Simulation summary

Rh (space group Fm-3m, cubic), interstitial S diffusion
functional: r2SCAN
remark: not checked against measurements; the small cell strains the saddle, raising its energy
classical energy barrier to three-dimensional migration (no ZPE): 1.84 eV
zero-point-corrected energy barrier to three-dimensional migration: 1.82 eV

RuAl (space group Pm-3m, cubic), interstitial He diffusion
functional: RPBE on rescaled r2SCAN geometries
remark: not checked against measurements; the barrier differs much at the rougher settings that chose the path
classical energy barrier to three-dimensional migration (no ZPE): 0.38 eV
3D diffusion barrier with r2SCAN zero-point correction: 0.38 eV

TiSi2 (space group Cmcm), F migration by the interstitial mechanism
functional: r2SCAN+rVV10 on rescaled r2SCAN geometries
remark: not checked against measurements
classical energy barrier to three-dimensional migration (no ZPE): 0.73 eV
3D diffusion barrier with r2SCAN zero-point correction: 0.71 eV